First-principles data

DFT-HSE06 predicts that wurtsalt ZnZrN2 has an elastic modulus C13 of 91.76 GPa, an elastic modulus C33 of 368.1 GPa, an elastic modulus C44 of 57.38 GPa, a Poisson's ratio ν_H in the Hill approximation of 0.296, a longitudinal sound velocity v_l (polycrystalline) of 7.122 km/s and a polycrystalline transverse sound velocity of 3.831 km/s.
DFT-r2SCAN gives Fe6BGe2 in P-62m an elastic modulus C13 of 136.6 GPa, an elastic modulus C33 of 253.4 GPa, an elastic modulus C44 of 110.1 GPa, a maximum local spin moment of 2.557 Bohr magnetons, a Poisson's ratio ν_H in the Hill approximation of 0.296 and a longitudinal sound velocity v_l (polycrystalline) of 6.049 km/s.
DFT-r2SCAN predicts that InPbIO6 in P312 has an elastic modulus C13 of 57.28 GPa, an elastic modulus C33 of 95.77 GPa, an elastic modulus C44 of 37.47 GPa, a Poisson's ratio ν_H in the Hill approximation of 0.326, a longitudinal sound velocity v_l (polycrystalline) of 4.641 km/s and a polycrystalline transverse sound velocity of 2.356 km/s.
DFT-PBEsol gives CoPt4Ni3 in I4/mmm an elastic modulus C13 of 200.4 GPa, an elastic modulus C33 of 325.8 GPa, an elastic modulus C44 of 137.3 GPa, a maximum local spin moment of 1.899 Bohr magnetons, a M_orb for the most magnetic atomic species of 0.082 Bohr magnetons and a Poisson's ratio ν_H in the Hill approximation of 0.311.
DFT-r2SCAN gives MgHgSn2P4 in I-4 an elastic modulus C13 of 51.73 GPa, an elastic modulus C33 of 89.67 GPa, an elastic modulus C44 of 42.30 GPa, a Poisson's ratio ν_H in the Hill approximation of 0.293, a longitudinal sound velocity v_l (polycrystalline) of 4.684 km/s and a polycrystalline transverse sound velocity of 2.532 km/s.
DFT-PBEsol predicts that HfCr4Zn3 in P4/mmm (remark: not the ground state) has an elastic modulus C13 of 83.55 GPa, an elastic modulus C33 of 154.1 GPa, an elastic modulus C44 of 88.06 GPa, a maximum local spin moment of 3.121 Bohr magnetons, a Poisson's ratio ν_H in the Hill approximation of 0.257 and a longitudinal sound velocity v_l (polycrystalline) of 4.919 km/s.
DFT-PBEsol predicts that Ba5Bi2OSe in P4/mmm (cell parameters taken from Ba5Bi2OTe) has an elastic modulus C13 of 16.39 GPa, an elastic modulus C33 of 54.77 GPa, an elastic modulus C44 of 16.80 GPa, a Poisson's ratio ν_H in the Hill approximation of 0.240, a longitudinal sound velocity v_l (polycrystalline) of 3.118 km/s and a polycrystalline transverse sound velocity of 1.824 km/s.
DFT-PBEsol predicts that Ba3CaSe4 in P4/mmm has an elastic modulus C13 of 14.55 GPa, an elastic modulus C33 of 97.65 GPa, an elastic modulus C44 of 16.57 GPa, a Poisson's ratio ν_H in the Hill approximation of 0.260, a longitudinal sound velocity v_l (polycrystalline) of 3.916 km/s and a polycrystalline transverse sound velocity of 2.231 km/s.
DFT-PBEsol gives Hf2C in P-3m1 an elastic modulus C13 of 63.04 GPa, an elastic modulus C33 of 274.7 GPa, an elastic modulus C44 of 33.08 GPa, a Poisson's ratio ν_H in the Hill approximation of 0.288, a longitudinal sound velocity v_l (polycrystalline) of 4.296 km/s and a polycrystalline transverse sound velocity of 2.343 km/s.
rev-vdW-DF2 gives 1T-TaS2 an elastic modulus C13 of 12.88 GPa, an elastic modulus C33 of 52.33 GPa, an elastic modulus C44 of 18.17 GPa and a Poisson's ratio ν_H in the Hill approximation of 0.202.
DFT-PBEsol gives Cr13CoIr2 in P4/mmm (on the lattice of Fe13CoIr2) (remark: doubtful) an elastic modulus C13 of 171.7 GPa, an elastic modulus C33 of 423.4 GPa, an elastic modulus C44 of 142.4 GPa, a maximum local spin moment of 1.404 Bohr magnetons, a Poisson's ratio ν_H in the Hill approximation of 0.282 and a longitudinal sound velocity v_l (polycrystalline) of 6.521 km/s.
DFT-PBEsol gives Ba4AsTe2I in I4/mmm an elastic modulus C13 of 9.36 GPa, an elastic modulus C33 of 62.34 GPa, an elastic modulus C44 of 10.31 GPa, a Poisson's ratio ν_H in the Hill approximation of 0.265, a longitudinal sound velocity v_l (polycrystalline) of 3.193 km/s and a polycrystalline transverse sound velocity of 1.807 km/s.
DFT-PBEsol predicts that Al4GeSb2Se in I-42m (cell parameters taken from Ga4GeSb2Se) has an elastic modulus C13 of 44.67 GPa, an elastic modulus C33 of 85.83 GPa, an elastic modulus C44 of 37.87 GPa, a Poisson's ratio ν_H in the Hill approximation of 0.283, a longitudinal sound velocity v_l (polycrystalline) of 4.948 km/s and a polycrystalline transverse sound velocity of 2.721 km/s.
DFT-PBEsol gives Rb2CaF2I2 in I4/mmm an elastic modulus C13 of 5.88 GPa, an elastic modulus C33 of 26.82 GPa, an elastic modulus C44 of 8.09 GPa, a Poisson's ratio ν_H in the Hill approximation of 0.237, a longitudinal sound velocity v_l (polycrystalline) of 3.006 km/s and a polycrystalline transverse sound velocity of 1.764 km/s.
DFT-r2SCAN predicts that Be2Zn5S7 in R3m has an elastic modulus C13 of 45.92 GPa, an elastic modulus C33 of 173.3 GPa, an elastic modulus C44 of 34.35 GPa, a Poisson's ratio ν_H in the Hill approximation of 0.291, a longitudinal sound velocity v_l (polycrystalline) of 6.035 km/s and a polycrystalline transverse sound velocity of 3.276 km/s.
DFT-PBEsol gives KGeP in R3m an elastic modulus C13 of 15.62 GPa, an elastic modulus C33 of 72.28 GPa, an elastic modulus C44 of 21.85 GPa, a Poisson's ratio ν_H in the Hill approximation of 0.221, a longitudinal sound velocity v_l (polycrystalline) of 4.858 km/s and a polycrystalline transverse sound velocity of 2.906 km/s.
DFT-r2SCAN predicts that ScHfTaO6 in P-31c has an elastic modulus C13 of 115.0 GPa, an elastic modulus C33 of 207.5 GPa, an elastic modulus C44 of 96.44 GPa, a Poisson's ratio ν_H in the Hill approximation of 0.281, a longitudinal sound velocity v_l (polycrystalline) of 6.352 km/s and a polycrystalline transverse sound velocity of 3.508 km/s.
DFT-PBEsol predicts that Rh4Fe in R-3m has an elastic modulus C13 of 135.6 GPa, an elastic modulus C33 of 514.5 GPa, an elastic modulus C44 of 128.2 GPa, a maximum local spin moment of 2.606 Bohr magnetons, a Poisson's ratio ν_H in the Hill approximation of 0.259 and a longitudinal sound velocity v_l (polycrystalline) of 6.280 km/s.
DFT-PBEsol gives LiTaO2 in P63/mmc an elastic modulus C13 of 47.90 GPa, an elastic modulus C33 of 257.6 GPa, an elastic modulus C44 of 64.89 GPa, a Poisson's ratio ν_H in the Hill approximation of 0.227, a longitudinal sound velocity v_l (polycrystalline) of 5.799 km/s and a polycrystalline transverse sound velocity of 3.446 km/s.
rev-vdW-DF2 gives γ-TiAl in P4/mmm an elastic modulus C13 of 88.63 GPa, an elastic modulus C33 of 171.3 GPa, an elastic modulus C44 of 113.3 GPa, a Poisson's ratio ν_H in the Hill approximation of 0.256, a longitudinal sound velocity v_l (polycrystalline) of 7.308 km/s and a polycrystalline transverse sound velocity of 4.185 km/s. In experiments on TiAl (γ, P4/mmm), the Poisson's ratio is 0.238.
DFT-r2SCAN predicts that GaIn3AlN5 in R3m has an elastic modulus C13 of 90.29 GPa, an elastic modulus C33 of 330.8 GPa, an elastic modulus C44 of 54.89 GPa, a Poisson's ratio ν_H in the Hill approximation of 0.311, an estimated Vickers hardness (empirical correlation) of 10.31 GPa and a longitudinal sound velocity v_l (polycrystalline) of 6.336 km/s.
DFT-PBEsol predicts that Ta4RuFe3 in P4/mmm has an elastic modulus C13 of 200.8 GPa, an elastic modulus C33 of 342.8 GPa, an elastic modulus C44 of 76.93 GPa, a maximum local spin moment of 1.278 Bohr magnetons, a Poisson's ratio ν_H in the Hill approximation of 0.363 and a longitudinal sound velocity v_l (polycrystalline) of 4.898 km/s.
DFT-PBEsol predicts that Y2PdMn3Ga4 in P-4m2 has an elastic modulus C13 of 88.69 GPa, an elastic modulus C33 of 141.3 GPa, an elastic modulus C44 of 46.42 GPa, a maximum local spin moment of 3.247 Bohr magnetons, a Poisson's ratio ν_H in the Hill approximation of 0.347 and a longitudinal sound velocity v_l (polycrystalline) of 4.492 km/s.
DFT (LDA) gives In2WO6 in I-42m an elastic modulus C13 of 125.0 GPa, an elastic modulus C33 of 253.4 GPa, an elastic modulus C44 of 43.94 GPa, a Poisson's ratio ν_H in the Hill approximation of 0.367, a longitudinal sound velocity v_l (polycrystalline) of 5.506 km/s and a polycrystalline transverse sound velocity of 2.526 km/s.